compound; symmetry; theory; remark; result
Ag₂Eu₃; No. 127; r2SCAN; -; "field gradient Vzz (Ag) -4.27 ×10²¹ V/m²; field gradient's asymmetry (Ag) 0.51"
La8RhIrPt2; P2/m; r2SCAN; metallic, and in good metals electrons carry most of the heat; "bulk over shear modulus 2.75; longitudinal sound speed 2.29 km/s; transverse sound speed 1.14 km/s; mean sound speed 1.27 km/s; Debye temperature 118 K; minimum lattice thermal conductivity 0.25 W/(m K)"
Sc₃Te₂Y; No. 12; r²SCAN+rVV10; -; states at Fermi level with spin-orbit coupling 0.42 per eV per atom
Cl₉K₃Mg₂Pu; No. 164; r²SCAN+U; -; magnetisation 0.17 T